HfSnGeSi₃N₈ [Pm] by AM05 (remark: doubtful: it includes the strain energy of another functional's geometry) → enthalpy of mixing ΔH_mix from the Pm end members Sn₂GeSi₃N₈ and Hf₂GeSi₃N₈ 0.417 meV atom⁻¹